{"formula": "aluminum adatom on a (210)-oriented, Al-terminated surface of CsCl-structure NiAl", "case": "unreconstructed surface, lowest-energy termination", "xc": "RPBE", "remark": "the same calculation in r2SCAN missed its lab check on pure metals' adatoms", "migration barrier (along [001]) [eV]": 0.52, "activation energy of diffusion, formation plus migration (along [001], stoichiometric crystal at 300 °C) [eV]": 1.29}
{"formula": "reaction NiCp(NO)(g) + 2 SiH3N(CH3)2(g) → NiSi2(s) + CpH(g) + 2 CH3NCH2(g) + H2(g) + NH3(g) + H2O(g)", "xc": "RPBE//rev-vdW-DF2", "remark": "this method missed its lab check, putting depositions too far uphill", "electronic reaction energy [eV]": -1.68, "reaction free energy with each gas at 1 bar (200 °C) [eV]": -3.53, "reaction free energy with each gas at 1 bar (300 °C) [eV]": -3.92, "reaction free energy with each gas at 1 bar (400 °C) [eV]": -4.32}